First-principles data

Formula  Space group  System  Theory  Polycrystalline P-wave velocity [km/s]  Isotropic aggregate V$_{S}$ [km/s]  θ$_{D}$ from elastic constants [K]
TiVO$_{4}$  Pmc2$_{1}$, orthorhombic  in the NbVO$_{4}$ lattice  DFT (PBEsol)  5.917  3.555  513.9
Li$_{3}$NbO$_{4}$  I$\bar{4}$3m, cubic  -  SevenNet-0 (machine-learned potential)  6.296  3.458  538.1